DFT results

When F on O's site in LiPrO2 in P21/c (site 4e at 0.07 0.63 0.8, in the growth that favours it most) is calculated with r2SCAN with HSE06 band edges (remark: further charges may be stable), the formation energy with Fermi level at valence band top (charge +1) is -3.39 eV.
When a random mixed crystal of Y0.125La0.875ScO3 in Pnma is calculated with HSE06, the calculated band gap with spin-orbit coupling is 5.87 eV and the calculated gap bowing is 0.30 eV.
We ran r2SCAN with HSE06 band edges on a H_{i} center in lithium niobate-type ZnGeO3 (in the growth that favours it most) and found that its formation energy with Fermi level at valence band top (charge +1) is -1.67 eV and its formation energy with Fermi level at valence band top (charge 0) is 1.99 eV.
When the (001) surface of K2PaF7 in C2/c (ending in half a plane of F over half a plane of F and F) is calculated with r2SCAN, the outer atoms move out from slab middle (F) is -0.23 Å.
When a Tb_{Li} center in RuMg2LiH7 in P63/mmc is calculated with r2SCAN with HSE06 band edges (remark: further charges may be stable), the emission width at 300 K (hole capture at charge +1) is 0.54 eV.
We ran r2SCAN with HSE06 band edges on a Br_{Se} center in Pd3Ta2Se8 in Pbam (site 4h at 0.07 0.38 0.5) and found that its transition level above valence band (+1/0) is 0.84 eV and its transition level below conduction band (+1/0) is 0.40 eV.
When ZnS (phase not stated) is measured, the defect level below the conduction band is 180 meV (for Al, donor). When an Al_{Zn} center in ZnS in P3m1 (site 1b at 1/3 2/3 0.38) is calculated with HSE06, the transition level below conduction band (+1/0) is 0.04 eV.
When a v_{Pb} center in PX-phase TiPbO3 is calculated with r2SCAN with HSE06 band edges (remark: further charges may be stable), the zero phonon line (electron capture at charge +1) is 2.66 eV, the relaxation energy (electron capture at charge +1) is 1.13 eV, the mean phonon energy (electron capture at charge +1) is 82 meV, the lower bound on the Huang Rhys factor (electron capture at charge +1) is 13.8, the classical barrier to nonradiative capture (electron capture at charge +1) is 0.52 eV and the emission peak if radiative (electron capture at charge +1) is 1.53 eV.
When C_{N}–Li_{Al} in wurtzite AlN is calculated with HSE06 (remark: C_N–Li_Al(+5) can rearrange into a lower defect; C_N–Li_Al(+5) may not be converged; C_N–Li_Al can rearrange into a lower defect; C_N(+5) may not be converged), the binding energy (positive if they attract) (Fermi level at the valence band's top) is 5.71 eV.
When the (001) facet of PtCuPSe2 in Cmc21 (P-terminated, with Cu beneath) is calculated with r2SCAN, the work function is 5.2 eV.
When interstitial Ru in anatase TiO2 in I41/amd is calculated with r2SCAN with HSE06 band edges (remark: further charges may be stable), the unpaired electrons (charge +4) is 2, the unpaired electrons (charge +3) is 1, the unpaired electrons (charge +2) is 0.00 and the unpaired electrons (charge 0) is 0.00.
We ran r2SCAN on P on Ge's site next to S on Ge's site in diamond-cubic Ge in Fd-3m and found that its binding energy (positive if they attract) (P_Ge(+1) + S_Ge(0) → P_Ge–S_Ge(+1)) is 0.91 eV.
When the (10-11) surface of CaIn2As2 in R-3m (ending in In over As, from the bulk band edges) is calculated with r2SCAN+rVV10, the ionization energy is 3.7 eV.
When a Si_{i} center in Ca3SiO in Imma (in the growth that favours it most) is calculated with r2SCAN with HSE06 band edges, the formation energy with Fermi level at valence band top (charge -2) is 3.55 eV.
We ran r2SCAN with HSE06 band edges on La on Ca's site in titanite-type CaGe2O5 in C2/c (in the growth that favours it most) and found that its formation energy with Fermi level in mid gap is -0.44 eV.
When the (01-11) surface of La2O2(CN2) in P-3m1 (ending in O over N, from the bulk band edges) is calculated with r2SCAN, the ionization energy is 5.4 eV.